Calculated properties

Rb6Na2Au4BiSb3 (Cm, No. 8)
functional: PET-OMat-S+D3(BJ) (machine-learned potential)
transverse speed of sound in a polycrystal: 1.075 km/s
elastic Debye temperature: 111.0 K

YGa4 (Imma, No. 74)
functional: r2SCAN
energy of formation: -0.44 eV/atom

(101) Ba4Sr4Ca5 surface (I4/m, No. 87), 16.5 Å film
functional: r2SCAN
surface energy: 0.44 J/m2

Ga2Al5PAs6 (Cm, No. 8), neutral P_Ga (next to 3 As and 1 P), 28-atom cell, from the pure elements
functional: HSE06
defect formation energy: 2.93 eV